Calculations on CaCu₃Ru₄O₁₂ (Im-3) with r²SCAN yield a bare intraband plasma frequency ħω_p of 2.22 eV, a solar absorptance αs (opaque) of 65 %, a visible light transmittance of a 10 nm film of 56 % and an average interband dielectric loss factor ε″ over the 800–2500 nm band of 10.
With r²SCAN, we obtain for HfZr₂Ir₂In₃ (Amm2) a plasma frequency of 3.36 eV, an rms electron group velocity at EF of 5.09 ×10⁵ m/s, an interconnect figure of merit ρλ of 23.8 ×10⁻¹⁶ Ω m², a lowest plasma frequency ωp of 2.13 eV, a max. plasma freq. of 4.94 eV and a resistivity–mean free path product along the best axis of 11.7 ×10⁻¹⁶ Ω m².
With r²SCAN, we obtain for KPd₂P₂ (C2/m) a principal EFG component Vzz at the K site of 1.90 ×10²¹ V/m², an asymmetry parameter η of the K EFG tensor of 0.59, an absolute value of eQV_zz/h at the potassium nucleus of 2.77 MHz, a highest pure quadrupole resonance frequency of potassium of 1.46 MHz, a principal EFG component Vzz at the P site of -5.30 ×10²¹ V/m² and an asymmetry parameter η of the P EFG tensor of 0.72.
With r²SCAN+rVV10, we obtain for In2Se (Cmcm) a closest In–Se contact distance of 2.86 Å.